| Compound | Space group | expt. | Functional | Result |
|---|---|---|---|---|
| tetragonal Zr₃Ni₂S₂ | I4/mmm, no. 139 | - | r2SCAN | mass density 6.47 g/cc; cohesive energy 5.60 eV atom⁻¹; DOS at the Fermi level 0.579 per eV per atom |
| trigonal Na₃Al₇P₈ | P-3m1, no. 164 | - | r²SCAN+rVV10 | mass density 2.41 g/cc; cohesive energy 3.75 eV atom⁻¹ |
| cubic LiAgS | F-43m, no. 216 | - | r²SCAN+rVV10 | mass density 4.63 g/cc; E_hull (compound itself excluded from the hull) 50 meV/atom; cohesive energy 3.38 eV atom⁻¹ |
| orthorhombic BaSrSbO₃N | Imm2, no. 44 | - | r2SCAN | mass density 6.28 g/cc; cohesive energy 4.76 eV atom⁻¹ |
| monoclinic AgVO₃ (silver vanadium trioxide) | C2/c, no. 15 | AgVO3 (orthorhombic): density 5.2 g/cm³ | r2SCAN | mass density 4.55 g/cc; E_hull (compound itself excluded from the hull) 65 meV/atom; cohesive energy 5.00 eV atom⁻¹ |
| Co3O4 | Cmmm | Co3O4 (Fd-3m): cohesive energy 3162 kJ/mol (298 K); Co3O4 (cubic, Fd-3m): density 6.07 g/cm³ (298 K) | r2SCAN | mass density 6.12 g/cc; E_hull (compound itself excluded from the hull) 53 meV/atom; cohesive energy 4.96 eV atom⁻¹ |
| cubic U₃Rh₄Ge₄ | I-43m, no. 217 | - | r2SCAN | mass density 10.86 g/cc; E_hull (compound itself excluded from the hull) 147 meV/atom; cohesive energy 5.46 eV atom⁻¹; DOS at the Fermi level 0.56 per eV per atom |
| Ti2RhH2 | I4/mmm | - | rev-vdW-DF2 | mass density 6.59 g/cc; E_hull (compound itself excluded from the hull) 19 meV/atom; DOS at the Fermi level 0.87 per eV per atom |
| FeF3 | Pm-3m | FeF3 (D0_12, R-3c): density 3.52 g/cm³; FeF3 (R-3c): cohesive energy 4.25 eV per atom (heats of formation) | r2SCAN | mass density 3.30 g/cc; E_hull (compound itself excluded from the hull) 7 meV/atom; cohesive energy 4.44 eV atom⁻¹ |
| monoclinic LuSiO₂N | P2₁, no. 4 | - | r2SCAN | mass density 6.94 g/cc; E_hull (compound itself excluded from the hull) 149 meV/atom; cohesive energy 6.61 eV atom⁻¹ |
| orthorhombic CsRbNa₂H₄ | Cmc2₁, no. 36 | - | r2SCAN | mass density 2.35 g/cc; E_hull (compound itself excluded from the hull) 45 meV/atom; cohesive energy 1.84 eV atom⁻¹ |
| orthorhombic CsLi₂Cl₃ | Cmc2₁, no. 36 | - | r²SCAN+rVV10 | mass density 2.78 g/cc; E_hull (compound itself excluded from the hull) 0 meV/atom; cohesive energy 3.52 eV atom⁻¹ |